DFT results

* N1 O1 Sc2 [R-3m, no. 166], W_Sc, substituted fraction x = 1/26: r2SCAN-L average DOS within approximately ±0.4 eV of the Fermi level 0.269 states/eV per atom
* ordered Hf0.5Ti4.5Ge3 [P312, no. 149], C_Ge, substituted fraction x = 1/12: PBEsol substitution energy 2.00 eV
* Cl2 Lu2 Sn1 [P-3m1, no. 164], 2D sheet, thickness 1 layer: GAM (remark: doubtful: it includes the strain energy of another functional's geometry) heat of formation -0.97 eV/atom
* Ag1 Cu1 Se4 Y2 [Pm, no. 6]: PET-OMat-S (machine-learned potential) K0 48 GPa
* SrAgVTe3 [P21/m], neutral V-on-Ag antisite, 24-atom cell, from the pure elements: PBEsol E_f 0.53 eV
* AgAlO2 [P63/mmc], Pt substituting for Ag, 1 in 8: WC (remark: doubtful) total magnetic moment per cell 0.244 Bohr magnetons, maximum local spin moment 0.092 Bohr magnetons
* ordered ScHf0.75Zr0.25N2 [R-3m, no. 166], neutral Zr_Hf, calculated in a cell of 32 atoms: PBEsol average DOS within approximately ±0.4 eV of the Fermi level 0.225 states/eV per atom
* Ba2 N3 V1 [Cmcm, no. 63]: HSE06 calculated maximum bandgap in the neighbourhood of the Fermi energy 1.798 eV, calculated energy of the lowest unoccupied state relative to the highest occupied state 1.798 eV